{"compound": "Ca₂PdGa₇", "space_group": "No. 115", "method": "DFT (r2SCAN)", "hyperbolic spectral bandwidth Δ(ħω) [eV]": 0.00, "mean imaginary part of the interband dielectric function from 800 to 2500 nm": 29}
{"compound": "MgZrPd4Zn2", "space_group": "P4/mmm", "method": "DFT (r2SCAN)", "hyperbolic spectral bandwidth Δ(ħω) [eV]": 0.00, "mean imaginary part of the interband dielectric function from 800 to 2500 nm": 24}
{"compound": "HfCu₆Zn₆", "space_group": "No. 71", "method": "DFT (r2SCAN)", "hyperbolic spectral bandwidth Δ(ħω) [eV]": 0.00, "mean imaginary part of the interband dielectric function from 800 to 2500 nm": 64}
{"compound": "TiPd₅Cu₂", "space_group": "No. 139", "method": "DFT (r2SCAN)", "hyperbolic spectral bandwidth Δ(ħω) [eV]": 0.00, "mean imaginary part of the interband dielectric function from 800 to 2500 nm": 58}
{"compound": "SrNiRhSb₂", "space_group": "No. 129", "method": "DFT (r2SCAN)", "hyperbolic spectral bandwidth Δ(ħω) [eV]": 0.00, "mean imaginary part of the interband dielectric function from 800 to 2500 nm": 28}
{"compound": "YAl", "space_group": "No. 57", "method": "DFT (r2SCAN)", "hyperbolic spectral bandwidth Δ(ħω) [eV]": 0.00, "mean imaginary part of the interband dielectric function from 800 to 2500 nm": 40}
{"compound": "Y2Ag5", "space_group": "Ibam", "method": "DFT (r2SCAN)", "hyperbolic spectral bandwidth Δ(ħω) [eV]": 0.00, "mean imaginary part of the interband dielectric function from 800 to 2500 nm": 40}
{"compound": "Mg₂CoGa₈", "space_group": "No. 123", "method": "DFT (r2SCAN)", "hyperbolic spectral bandwidth Δ(ħω) [eV]": 0.00, "mean imaginary part of the interband dielectric function from 800 to 2500 nm": 80}
{"compound": "Mg₅In₂Ga₅", "space_group": "No. 12", "method": "DFT (r2SCAN)", "hyperbolic spectral bandwidth Δ(ħω) [eV]": 0.00, "mean imaginary part of the interband dielectric function from 800 to 2500 nm": 76}
{"compound": "Ti₄Ta₂Nb₂Mo", "space_group": "No. 2", "method": "DFT (r2SCAN)", "hyperbolic spectral bandwidth Δ(ħω) [eV]": 0.00, "mean imaginary part of the interband dielectric function from 800 to 2500 nm": 57}
{"compound": "Y₅MgAg₄", "space_group": "No. 123", "method": "DFT (r2SCAN)", "hyperbolic spectral bandwidth Δ(ħω) [eV]": 0.00, "mean imaginary part of the interband dielectric function from 800 to 2500 nm": 31}
{"compound": "Ga₂SnBi", "space_group": "No. 11", "method": "r²SCAN+rVV10", "hyperbolic spectral bandwidth Δ(ħω) [eV]": 0.00, "mean imaginary part of the interband dielectric function from 800 to 2500 nm": 82}
{"compound": "Ni₃AuGa₂", "space_group": "No. 123", "method": "DFT (r2SCAN)", "hyperbolic spectral bandwidth Δ(ħω) [eV]": 0.00, "mean imaginary part of the interband dielectric function from 800 to 2500 nm": 27}
{"compound": "La3Pd2In3", "space_group": "C2/m", "method": "DFT (r2SCAN)", "hyperbolic spectral bandwidth Δ(ħω) [eV]": 0.00, "mean imaginary part of the interband dielectric function from 800 to 2500 nm": 39}
{"compound": "FeNi6As", "space_group": "P4/mmm", "method": "DFT (r2SCAN)", "hyperbolic spectral bandwidth Δ(ħω) [eV]": 0.00, "mean imaginary part of the interband dielectric function from 800 to 2500 nm": 48}
{"compound": "Ni₅IrZn₆", "space_group": "No. 65", "method": "DFT (r2SCAN)", "hyperbolic spectral bandwidth Δ(ħω) [eV]": 0.00, "mean imaginary part of the interband dielectric function from 800 to 2500 nm": 30}
{"compound": "Sr2MgCuZn2", "space_group": "Ibam", "method": "DFT (r2SCAN)", "hyperbolic spectral bandwidth Δ(ħω) [eV]": 0.00, "mean imaginary part of the interband dielectric function from 800 to 2500 nm": 35}
{"compound": "Mg2ZnGa8", "space_group": "P4/mmm", "method": "DFT (r2SCAN)", "hyperbolic spectral bandwidth Δ(ħω) [eV]": 0.00, "mean imaginary part of the interband dielectric function from 800 to 2500 nm": 82}
{"compound": "CaY₂Mg₆", "space_group": "No. 191", "method": "DFT (r2SCAN)", "hyperbolic spectral bandwidth Δ(ħω) [eV]": 0.00, "mean imaginary part of the interband dielectric function from 800 to 2500 nm": 37}
{"compound": "Y₃Mg₂Pd₃In", "space_group": "No. 38", "method": "DFT (r2SCAN)", "hyperbolic spectral bandwidth Δ(ħω) [eV]": 0.00, "mean imaginary part of the interband dielectric function from 800 to 2500 nm": 39}
{"compound": "Ti₂Pd₉Al", "space_group": "No. 123", "method": "DFT (r2SCAN)", "hyperbolic spectral bandwidth Δ(ħω) [eV]": 0.00, "mean imaginary part of the interband dielectric function from 800 to 2500 nm": 34}
{"compound": "La₈RhCu₂", "space_group": "No. 12", "method": "DFT (r2SCAN)", "hyperbolic spectral bandwidth Δ(ħω) [eV]": 0.00, "mean imaginary part of the interband dielectric function from 800 to 2500 nm": 52}
{"compound": "Sr₂CuN", "space_group": "No. 63", "method": "DFT (r2SCAN)", "hyperbolic spectral bandwidth Δ(ħω) [eV]": 0.46, "mean imaginary part of the interband dielectric function from 800 to 2500 nm": 9.8}
{"compound": "TiTaSe₄", "space_group": "No. 10", "method": "r²SCAN+rVV10", "hyperbolic spectral bandwidth Δ(ħω) [eV]": 0.27, "mean imaginary part of the interband dielectric function from 800 to 2500 nm": 13}
{"compound": "Mg2FeRh3", "space_group": "P4/mmm", "method": "DFT (r2SCAN)", "hyperbolic spectral bandwidth Δ(ħω) [eV]": 0.00, "mean imaginary part of the interband dielectric function from 800 to 2500 nm": 32}
{"compound": "Ca₂Zn₃Al", "space_group": "No. 8", "method": "DFT (r2SCAN)", "hyperbolic spectral bandwidth Δ(ħω) [eV]": 0.00, "mean imaginary part of the interband dielectric function from 800 to 2500 nm": 40}
{"compound": "BaMg₄AgIn₂", "space_group": "No. 166", "method": "DFT (r2SCAN)", "hyperbolic spectral bandwidth Δ(ħω) [eV]": 0.00, "mean imaginary part of the interband dielectric function from 800 to 2500 nm": 36}
{"compound": "NiAs-type PtPb", "method": "DFT (r2SCAN)", "hyperbolic spectral bandwidth Δ(ħω) [eV]": 0.00, "mean imaginary part of the interband dielectric function from 800 to 2500 nm": 32}
{"compound": "CaCu₅In₇", "space_group": "No. 44", "method": "DFT (r2SCAN)", "hyperbolic spectral bandwidth Δ(ħω) [eV]": 0.00, "mean imaginary part of the interband dielectric function from 800 to 2500 nm": 59}
{"compound": "SrCaNi₈Sn₄", "space_group": "No. 97", "method": "DFT (r2SCAN)", "hyperbolic spectral bandwidth Δ(ħω) [eV]": 0.00, "mean imaginary part of the interband dielectric function from 800 to 2500 nm": 32}
{"compound": "Rh₅PdSn₃", "space_group": "No. 193", "method": "DFT (r2SCAN)", "hyperbolic spectral bandwidth Δ(ħω) [eV]": 0.00, "mean imaginary part of the interband dielectric function from 800 to 2500 nm": 37}
{"compound": "CrB-type ThCo", "method": "DFT (r2SCAN)", "hyperbolic spectral bandwidth Δ(ħω) [eV]": 0.00, "mean imaginary part of the interband dielectric function from 800 to 2500 nm": 41}